{"formula": "Ni3Pd", "sg": "Pmm2", "xc": "PET-OMat-S (machine-learned potential)", "energy of formation [eV/atom]": 0.07}
{"formula": "HfNbNi2", "sg": "P4/mmm", "case": "at 6 GPa", "xc": "PBEsol", "volume [Å³/atom]": 14.2}